octafluorocyclobutane adsorbed on hydroxylated monoclinic HfO2(001), with 7.6 bridging OH per nm², non-dissociative adsorption, θ = 0.95 nm⁻² / rev-vdW-DF2//r²SCAN+rVV10 (remark: not checked against measurements) / adsorption energy (negative if bound): -0.32 eV